harmonic transition-state theory on optB88-vdW//rev-vdW-DF2 run on CH₃C(ads) → CH₃(ads) + C(ads) on Ru(101̄1) (remark: the same calculation in rev-vdW-DF2 missed its lab check on barriers) finished: lg(k_fwd/s⁻¹) at 200 °C = -0.7, lg(k_fwd/s⁻¹) at 300 °C = 1.7, lg(k_fwd/s⁻¹) at 400 °C = 3.4, log10 of the reverse rate coefficient in s⁻¹ per surface site at 300 °C, for unit coverages of the reacting species = 1.5
harmonic transition-state theory on rev-vdW-DF2 run on MoO₂Br₂* dissociation to MoO₂Br* + Br* on Br/Mo(110) with an initial coverage of 3.6 Br atoms/nm², surface cell area 1.12 nm² (remark: this method missed its lab check on clean surfaces' barriers; the layer rearranges into a higher form than its reference, and a lower one may exist; it may split as it lands; the saddle has no imaginary mode on a rigid slab; may be too fast, as any rise to the separated fragments isn't counted) finished: lg(k_fwd/s⁻¹) at 200 °C = 8.9, lg(k_fwd/s⁻¹) at 300 °C = 9.5, lg(k_fwd/s⁻¹) at 400 °C = 10.0